fcc Ag (100)/tetragonal Cu$_{2}$HgSiTe$_{4}$ (001) interface by r2SCAN+rVV10 => smallest cross-interface atomic separation 2.64 Å, interfacial dipole energy 0.186 eV
cubic TiN (100)/cubic BaZrO$_{3}$ (100) interface by r2SCAN+rVV10 => smallest cross-interface atomic separation 2.16 Å, interfacial dipole energy 0.604 eV